1. ZrAuAl in P63/mmc, -3% uniaxial strain along [11-20]: HSE06 volume 18.2 Å³/atom
2. Mg2Ru2O8ClF in Cm: r2SCAN volume 16.4 Å³/atom
3. Ge3P4 in Fd-3m: WC volume 19.7 Å³/atom
4. In2NP in P3m1, trigonal: r2SCAN+SOC volume 20.3 Å³/atom
5. AlBP2 in P-4m2, tetragonal, under 12 GPa pressure: LDA volume 14.2 Å³/atom
6. K2PtC2 in P-3m1, trigonal: PET-OMAD-S (machine-learned potential) volume 23.3 Å³/atom
7. Mg2CdZn2O5 in R-3m, +1.5% uniaxial strain along [1-100]: r2SCAN volume 10.3 Å³/atom
8. CaZrHf2O7 in C2, monoclinic: HSE06 volume 15.5 Å³/atom